At the N12 level, MgCN2 in I-42d shows a relative energy vs. the P63/mmc polymorph of 61.26 meV per atom.
At the RPA@r²SCAN level, delafossite GaCuO2 in #166 shows a relative energy vs. the P63/mmc polymorph of -4.32 meV per atom.
At the MS2 level, InTi2N in #160 (remark: doubtful: it includes the strain energy of another functional's geometry) shows a relative energy vs. the P63/mmc polymorph of 23.83 meV per atom.
At the SCAN level, AuSn in R-3m (remark: doubtful: it includes the strain energy of another functional's geometry) shows a relative energy vs. the P63/mmc polymorph of 31.39 meV per atom.
According to rev-vdW-DF2, ordered ScTe0.5Se0.5 in #187 (remark: doubtful: it includes the strain energy of another functional's geometry) has a relative energy vs. the P63/mmc polymorph of 71.19 meV per atom.
At the MS0 level, Ru3Nb in #25 (remark: doubtful: it includes the strain energy of another functional's geometry) shows a relative energy vs. the P63/mmc polymorph of 65.66 meV per atom.
At the HSE06 level, AlV2C in #160 (remark: doubtful: it includes the strain energy of another functional's geometry) shows a relative energy vs. the P63/mmc polymorph of 12.96 meV per atom.
According to r2SCAN, Hf2N2S in #71 has a relative energy vs. the P63/mmc polymorph of 40.23 meV per atom.
At the rev-vdW-DF2 level, γ-GaSe shows a relative energy vs. the P63/mmc polymorph of -0.80 meV per atom.
According to r²SCAN+rVV10, BN in #42 has a relative energy vs. the P63/mmc polymorph of 1.95 meV per atom.
At the HSE06 level, AgAlO2 in I-42d (remark: doubtful: it includes the strain energy of another functional's geometry) shows a relative energy vs. the P63/mmc polymorph of 40.74 meV per atom.
At the WC level, CuSn in #166 (remark: doubtful: it includes the strain energy of another functional's geometry) shows a relative energy vs. the P63/mmc polymorph of 184.5 meV per atom.